DFT results

Q: What does transition-state theory on RPBE//r2SCAN+rVV10 give for the reaction SnH4(g) + H* → SnH3* + H2(g) (exchange with a surface group; the molecule's Sn atom gives one of its own H atoms to the leaving group, and takes the surface's) at a surface Si atom on H-Si(111) surface (1.15 nm² surface cell) (remark: not checked against measurements)?
A: The log10 reaction rate (s⁻¹ per free site, from the gas, 1 Torr, 400 °C) is -10.2, the log10 reaction rate (s⁻¹ per free site, from the gas, 1 Torr, 600 °C) is -6.7, the log10 reaction rate (s⁻¹ per free site, from the gas, 1 Torr, 800 °C) is -4.4 and the log10 reaction rate (s⁻¹ per free site, from the gas, 1 Torr, 1000 °C) is -2.8.

Task: estimate the transition-state theory on rev-vdW-DF2//r2SCAN+rVV10 result for the reaction SiH4 → SiH3* + H* (dissociative adsorption) on bare Au(111) (1.16 nm² cell) (remark: r2SCAN+rVV10 missed its lab check on barriers).
Answer: base-10 logarithm of the per-site rate (s⁻¹, per free site) of barrier crossing from the gas at 1 Torr and 100 °C -0.5, base-10 logarithm of the per-site rate (s⁻¹, per free site) of barrier crossing from the gas at 1 Torr and 200 °C 0.3, base-10 logarithm of the per-site rate (s⁻¹, per free site) of barrier crossing from the gas at 1 Torr and 300 °C 0.8, base-10 logarithm of the per-site rate (s⁻¹, per free site) of barrier crossing from the gas at 1 Torr and 400 °C 1.2, common logarithm of the rate constant in s⁻¹ for the adsorbed reactant to cross the barrier at 100 °C 5.5 and common logarithm of the rate constant in s⁻¹ for the adsorbed reactant to cross the barrier at 200 °C 6.7